First-principles data

At the r2SCAN+rVV10 level, the band of the Si-O stretch of O bonded to Hf and Si (mixed with the Hf-O stretch of O bonded to Hf and Si; one mode per cell) at the reacting site after the step O-H* + HfCp(NMe2)3 → O-Hf(C5H5)(NMe2)2* + HNMe2 on α-cristobalite SiO2(101) with a single-silanol density of 4.9 nm⁻² (cell area 1.6 nm²) (remark: not checked against measurements; the product may have lower forms) shows an out-of-plane IR intensity per cell of 380 km/mol.

At the r2SCAN+rVV10 level, the band of the Hf-O stretch of OH bonded to two Hf (mixed with the bend of OH bonded to two Hf; the higher in wavenumber of 2 such; one mode per cell) at the reacting site after the step O-H* + HfCl4 → O-HfCl3* + HCl on hydroxylated (-111) face of monoclinic-phase HfO2 with singly coordinated OH at 2.3 nm⁻² and bridging OH at 2.3 nm⁻² (cell area 1.3 nm²) (remark: not checked against measurements; the product may have lower forms; less sure, as it couples to atoms that were held) shows an out-of-plane IR intensity per cell of 0.2 km/mol.